Simulation summary

At the HSE06 ΔSCF on r2SCAN geometries level, a metal with a share of the trapped electrons at interstitial H (charge -1; with two electrons trapped on metals) in amorphous mixed oxide of indium, gallium and zinc in the atomic proportions 2:1:1 (remark: not checked against measurements; a learned potential made the glass; most sites may ionize in a larger cell; some sites aren't minima in HSE06; most sites include a lasting rearrangement of the glass; most sites are probably less stable than at charge +1) shows a dispersion (1 s.d.) of indium 3d core-level shifts among the 45 such sites occupied by indium of 0.32 eV.
At the HSE06 hybrid DFT level, an O vacancy with added H near the interface of SiO2 on the polar faces of GaN (5.8 Å into the amorphous SiO2 from interface 1, the Ga face, (0001), of GaN against SiO2) (remark: one site in one model; the passivant doesn't stay bonded at the defect; the defect moves or rebonds away from this site) shows an integrated spin density in charge state +3 of 0.00 μ_B, a d(H–O), shortest bond of the H atom, q = +3 of 0.969 Å and an intrinsic atomic orbital charge, H atom, q = +3 of 0.46 e.
According to ωB97M-V//ωB97X-D3(BJ), the gas-phase protolysis WOCl3F + HF → WOCl2F2 + HCl has a quantum tunnelling correction factor at 100 °C from the Eckart model for the highest transition state of 1.1, a quantum tunnelling correction factor at 200 °C from the Eckart model for the highest transition state of 1.1, a quantum tunnelling correction factor at 300 °C from the Eckart model for the highest transition state of 1 and a quantum tunnelling correction factor at 400 °C from the Eckart model for the highest transition state of 1.
At the r2SCAN meta-GGA level, a metal with a share of the trapped electrons at an O vacancy holding one H (charge -1; with two electrons trapped on metals) in amorphous Ga-Zn-O with Ga:Zn = 1:5 (remark: such values missed their lab check; a learned potential made the glass; some sites may ionize in a larger cell; most sites are probably less stable than at charge +1) shows a site-averaged magnitude of the ⁷¹Ga NMR quadrupolar coupling C_Q (14 such Ga sites) of 23.1 MHz, a lower end of the range of unsigned ⁷¹Ga quadrupole couplings C_Q at 14 such gallium sites of 12.1 MHz, a max abs(C_Q) of ⁷¹Ga for 14 sites with Ga as that atom of 36.0 MHz and a std. dev. (1σ) of abs(C_Q) for ⁷¹Ga over 14 sites where the atom is Ga of 6.3 MHz.